Calculated properties

Cd₂MgBeS₂Se₂ (space group Pm, no. 6) / DFT-HSE06 / calculated bandgap 2.81 eV